| Compound | Space group | Case | Method | Result |
|---|---|---|---|---|
| manganese titanium hydride (MnTiH$_{6}$) | No. 166 | - | DFT (PBEsol) | density of states within about 0.2 eV of the Fermi level 0.300 states/eV per atom; spin polarisation near the Fermi level -41.59 %; largest spin moment on one atom 1.509 μB |
| intermetallic Mn$_{2}$Pd$_{3}$Ni | No. 12 | - | optPBE-vdW | density of states within about 0.2 eV of the Fermi level 0.666 states/eV per atom; spin polarisation near the Fermi level -35.17 %; largest spin moment on one atom 3.827 μB |
| intermetallic TiIrCu$_{4}$ | No. 216 | -1.2% biaxial strain in the (001) plane | OFR2 | density of states within about 0.2 eV of the Fermi level 0.777 states/eV per atom |
| alpha′-Ag$_{3}$In | No. 221 | - | DFT (PBEsol) | density of states within about 0.2 eV of the Fermi level 0.287 states/eV per atom; mean Fermi velocity 12.70 10⁵ m/s |
| nickel sulfide (Ni$_{2}$S$_{3}$) | No. 166 | at 4.5 GPa | r2SCAN+D3(BJ) | density of states within about 0.2 eV of the Fermi level 0.325 states/eV per atom |
| scandium titanium germanide (Sc$_{2}$TiGe) | No. 63 | on the lattice of TiNb2Ge | AM05 | density of states within about 0.2 eV of the Fermi level 1.326 states/eV per atom; spin polarisation near the Fermi level -6.13 %; largest spin moment on one atom 0.944 μB |
| C2 Ge3 Si5 | No. 160 | +4.5% shear strain between [11-20] and [1-100] | GFN1-xTB (tight binding) | density of states within about 0.2 eV of the Fermi level 0.110 states/eV per atom |
| intermetallic Co$_{2}$AgCuAl$_{6}$ | No. 156 | - | rMS-RPBEl | density of states within about 0.2 eV of the Fermi level 0.352 states/eV per atom |
| Ge2 Pb1 Si1 | No. 25 | on the lattice of SnSiGe2 | TASK | density of states within about 0.2 eV of the Fermi level 0.017 states/eV per atom |
| ScCoCuSn | F-43m | - | r2SCAN meta-GGA | density of states within about 0.2 eV of the Fermi level 0.739 states/eV per atom; mean Fermi velocity 3.328 10⁵ m/s; shear modulus (Hill average) 51.67 GPa; Young's modulus (Hill average) 137.3 GPa; elastic constant C11 173.7 GPa; elastic constant C12 114.2 GPa |
| intermetallic Ru$_{5}$Al$_{2}$In | No. 65 | - | MGGAC | density of states within about 0.2 eV of the Fermi level 0.529 states/eV per atom; spin polarisation near the Fermi level -4.58 %; largest spin moment on one atom 1.660 μB |
| As1 Cd1 Sb1 | No. 156 | - | MS0 | density of states within about 0.2 eV of the Fermi level 0.362 states/eV per atom |